- Si vacancy with added 4 H near the interface of nitrided SiO2 on 4H-SiC(11-20), site 2.2 Å into 4H-SiC from slab interface 1: r2SCAN meta-GGA (remark: one site in one model; this method missed its lab check) d(N-H), q = 0 1.013 Å, harmonic N-H stretching-mode wavenumber (q = 0) 3535 cm^-1, anharmonic nitrogen-hydrogen stretching wavenumber, charge 0 3390 cm^-1, N-D stretch frequency in the harmonic approximation, charge state 0 2583 cm^-1, anharmonic ν(N-D), q = 0 2505 cm^-1
- Si dangling bond (backed by two Si and one O) with added NH2 near the interface of HfO2 on Si(001), 0.5 Å inside the Si from interface 1, where its top (001) surface meets HfO$_2$: r2SCAN meta-GGA (remark: one site in one model; this method missed its lab check) d(N-H), q = 0 1.017 Å, harmonic N-H stretching-mode wavenumber (q = 0) 3455 cm^-1, anharmonic nitrogen-hydrogen stretching wavenumber, charge 0 3287 cm^-1, N-D stretch frequency in the harmonic approximation, charge state 0 2525 cm^-1, anharmonic ν(N-D), q = 0 2435 cm^-1
- complex of one oxygen vacancy and added NH near the boundary between an amorphous SiO$_2$ film and the underlying amorphous InGaZnO$_4$ (atomistic model 2), z = 1.2 Å into amorphous InGaZnO$_4$, with z = 0 at interface 1: r2SCAN meta-GGA (remark: one site in one model; this method missed its lab check) d(N-H), q = 0 1.019 Å, harmonic N-H stretching-mode wavenumber (q = 0) 3448 cm^-1, anharmonic nitrogen-hydrogen stretching wavenumber, charge 0 3295 cm^-1, N-D stretch frequency in the harmonic approximation, charge state 0 2520 cm^-1, anharmonic ν(N-D), q = 0 2438 cm^-1
- gaseous 1,4-C6H4(NH2)2⁺, doublet, cation of: 1,4-diaminobenzene: ωB97X-D3(BJ) bond length between N and H 1.009 Å, bond length between C and N 1.338 Å, C-C bond length (min.) 1.366 Å, length of the longest carbon–carbon bond 1.432 Å, bond length between C and H 1.093 Å
- Si dangling bond (backed by two Ge and one O) with added NH2 near the interface of HfO2/SiO2 on Si0.75Ge0.25(001) strained to Si, Si$_{0.75}$Ge$_{0.25}$ side of interface 4, the lower (001) face of Si$_{0.75}$Ge$_{0.25}$ against SiO$_2$, 0.4 Å in: r2SCAN meta-GGA (remark: one site in one model; this method missed its lab check) d(N-H), q = 0 1.009 Å, harmonic N-H stretching-mode wavenumber (q = 0) 3587 cm^-1, anharmonic nitrogen-hydrogen stretching wavenumber, charge 0 3445 cm^-1, N-D stretch frequency in the harmonic approximation, charge state 0 2621 cm^-1, anharmonic ν(N-D), q = 0 2545 cm^-1
- N dangling bond (backed by two Si) with added H near the interface of SiO2 on Si3N4, z = 0.4 Å into amorphous Si$_3$N$_4$, with z = 0 at interface 1: r2SCAN meta-GGA (remark: one site in one model; this method missed its lab check) d(N-H), q = 0 1.016 Å, harmonic N-H stretching-mode wavenumber (q = 0) 3497 cm^-1, anharmonic nitrogen-hydrogen stretching wavenumber, charge 0 3352 cm^-1, N-D stretch frequency in the harmonic approximation, charge state 0 2555 cm^-1, anharmonic ν(N-D), q = 0 2478 cm^-1
- gaseous 4-NCC6H4NH2, name: 4-aminobenzonitrile: ωB97X-D3(BJ) bond length between N and H 1.006 Å, shortest C–N bond length 1.153 Å, maximum C–N bond length 1.384 Å, C-C bond length (min.) 1.388 Å, length of the longest carbon–carbon bond 1.442 Å, bond length between C and H 1.094 Å
- V_O with NH added, near the amorphous Al$_2$O$_3$/amorphous InGa$_3$Zn$_2$O$_8$ interface, z = 0.3 Å into amorphous InGa$_3$Zn$_2$O$_8$, with z = 0 at interface 1: r2SCAN meta-GGA (remark: one site in one model; this method missed its lab check) d(N-H), q = 0 1.021 Å, harmonic N-H stretching-mode wavenumber (q = 0) 3431 cm^-1, anharmonic nitrogen-hydrogen stretching wavenumber, charge 0 3284 cm^-1, N-D stretch frequency in the harmonic approximation, charge state 0 2507 cm^-1, anharmonic ν(N-D), q = 0 2428 cm^-1
- gaseous aniline: ωB97X-D3(BJ) bond length between N and H 1.008 Å, bond length between N and C 1.399 Å, C-C bond length (min.) 1.394 Å, length of the longest carbon–carbon bond 1.404 Å, bond length between C and H 1.095 Å
- Si dangling bond (backed by two O and one Si) with added NH2 near the interface of SiO2 on Si(110), z = 1.4 Å into amorphous SiO$_2$, with z = 0 at interface 1: r2SCAN meta-GGA (remark: one site in one model; this method missed its lab check) d(N-H), q = 0 1.014 Å, harmonic N-H stretching-mode wavenumber (q = 0) 3524 cm^-1, anharmonic nitrogen-hydrogen stretching wavenumber, charge 0 3376 cm^-1, N-D stretch frequency in the harmonic approximation, charge state 0 2575 cm^-1, anharmonic ν(N-D), q = 0 2495 cm^-1